DFT results

Formula; System; Method; Minimum N-W distance between adsorbate N and surface W [angstrom]; Minimum O-W distance between adsorbate O and surface W [angstrom]; Minimum H-W distance between adsorbate H and surface W [angstrom]; Largest change in Si–O bond distance upon adsorption [angstrom]; Largest change in C–O bond distance upon adsorption [angstrom]; Largest change in C–H bond distance upon adsorption [angstrom]
(3-aminopropyl)triethoxysilane adsorbed on bare W(110); molecular adsorbate, areal density 0.67 nm⁻²; r2SCAN+rVV10; 2.33; 2.21; 2.04; 0.047; 0.044; 0.040